Within HISS, a stack of Al2O3 on cation-terminated In0.5Ga0.5As(001) (interface 2, the lower cation-terminated (001) face of In0.5Ga0.5As against Al2O3) (remark: one small model of the interface; the alloy is an ordered stand-in; the same calculation in HSE06 missed its lab check) is found to have a valence band offset, E_VBM(In0.5Ga0.5As) − E_VBM(a-Al2O3) of 2.41 eV and a conduction-band discontinuity ΔE_c, amorphous Al2O3 minus In0.5Ga0.5As of 3.25 eV. Within HISS, a stack of h-BN on monolayer WSe2 (IF1) (remark: the same calculation in HSE06 missed its lab check) is found to have a valence band offset (VBM of monolayer WSe2 less that of h-BN) of 1.84 eV and a conduction band offset (CBM of h-BN less that of monolayer WSe2) of 2.59 eV.